BiSbSeTe2, As_Te (site 2 of 4) in a sheet, 1 in 8
functional: PBE+D3(BJ)
remark: doubtful
net spin magnetization integrated over the cell: 0.973 μB